rev-vdW-DF2 gives an ordered monolayer of the carboxylic acid C5H10O2 (R-COOH → RCOO* + H*, R = butyl, H* on a surface anion) on bare monoclinic WO3(001) (remark: this kind of calculation missed its lab check; at one density or more, protons moved, so the layer isn't quite the equation's product) a surface coverage giving the lowest energy per molecule, out of 1.84 and 3.69 of 1.84 molecules/nm². optB88-vdW on rev-vdW-DF2 geometries predicts that an ordered monolayer of the thiol C12H26S (R-SH → RS* + ½ H2, R = dodecyl) on clean TiN(100) (remark: this kind of calculation missed its lab check) has an optimal packing density among 3.2, 3.74 and 4.48 (lowest energy per molecule) of 4.48 molecules/nm². BEEF-vdW on rev-vdW-DF2 geometries gives an ordered monolayer of the phosphonic acid C8H19O3P (R-PO(OH)2 → RPO3* + H2, R = octyl) on (100) face of bare copper (remark: this kind of calculation missed its lab check) an optimal packing density among 3.94, 4.51 and 5.26 (lowest energy per molecule) of 3.94 molecules/nm². rev-vdW-DF2 predicts that an ordered monolayer of the silanetriol C10H7F17O3Si (O-H* + R-Si(OH)3 → O-Si(OH)2R* + H2O, R = 1H,1H,2H,2H-perfluorodecyl) on hydroxyl-covered (0001) plane of α-phase Al2O3 with 15.3 × 10¹⁴ bridging OH groups per cm² (remark: this kind of calculation missed its lab check; the silanes aren't cross-linked) has a surface coverage giving the lowest energy per molecule, out of 2.56 and 3.41 of 2.56 molecules/nm². BEEF-vdW on rev-vdW-DF2 geometries predicts that an ordered monolayer of the carboxylic acid C9H18O2 (R-COOH → RCOO* + ½ H2, R = octyl) on (0001) face of bare ruthenium (remark: this kind of calculation missed its lab check) has an optimal packing density among 3.97, 4.54 and 5.29 (lowest energy per molecule) of 4.54 molecules/nm². r2SCAN+rVV10 on rev-vdW-DF2 geometries gives an ordered monolayer of the sulfonic acid C4H10O3S (R-SO3H → RSO3* + H*, R = butyl, H* on a surface anion) on clean Cu2O(111) (remark: this kind of calculation missed its lab check; a non-stoichiometric surface may be more stable; at one density or more, not every molecule is bonded to the surface; at one density or more, protons moved, so the layer isn't quite the equation's product; at one density or more, includes a rearrangement of the surface) a surface coverage giving the lowest energy per molecule, out of 3.23 and 4.84 of 3.23 molecules/nm². optB88-vdW on rev-vdW-DF2 geometries gives an ordered monolayer of the phosphonic acid C8H19O3P (R-PO(OH)2 → RPO3H* + ½ H2, R = octyl) on (110) face of bare molybdenum (remark: this kind of calculation missed its lab check) an optimal packing density among 3.58, 4.09 and 4.77 (lowest energy per molecule) of 4.77 molecules/nm². optB88-vdW on rev-vdW-DF2 geometries gives an ordered monolayer of the alkene C12H7F17 (Si-H* + R-CH=CH2 → Si-CH2CH2R*, R = 1H,1H,2H,2H-perfluorodecyl) on H-terminated Si(111) (one H per surface Si atom) (remark: this kind of calculation missed its lab check) an optimal packing density among 2.23, 2.61 and 3.13 (lowest energy per molecule) of 3.13 molecules/nm². optB88-vdW on rev-vdW-DF2 geometries gives an ordered monolayer of the carboxylic acid C7H6O2 (R-COOH → RCOO* + H*, R = phenyl, H* on a surface anion) on pristine (-111) facet of monoclinic-phase HfO2 (remark: this kind of calculation missed its lab check) a surface coverage giving the lowest energy per molecule, out of 2.29 and 4.58 of 2.29 molecules/nm². optB88-vdW on rev-vdW-DF2 geometries predicts that an ordered monolayer of the carboxylic acid C11H5F17O2 (R-COOH → RCOO* + H*, R = 1H,1H,2H,2H-perfluorodecyl, H* on a surface anion) on pristine (-111) facet of monoclinic-phase ZrO2 (remark: this kind of calculation missed its lab check) has a surface coverage giving the lowest energy per molecule, out of 2.25 and 3.38 of 2.25 molecules/nm². rev-vdW-DF2 gives an ordered monolayer of the phosphonic acid C6H6F9O3P (R-PO(OH)2 → RPO3H* + ½ H2, R = 1H,1H,2H,2H-perfluorohexyl) on (110) face of bare tungsten (remark: this kind of calculation missed its lab check) an optimal packing density among 2.36, 2.83 and 3.54 (lowest energy per molecule) of 3.54 molecules/nm². BEEF-vdW on rev-vdW-DF2 geometries predicts that an ordered monolayer of the thiol C12H10S (R-SH → RS* + ½ H2, R = biphenyl-4-yl) on (111) face of bare silver (remark: this kind of calculation missed its lab check; without the metal adatoms that real thiolates bind) has an optimal packing density among 3.47, 3.97 and 4.63 (lowest energy per molecule) of 3.47 molecules/nm².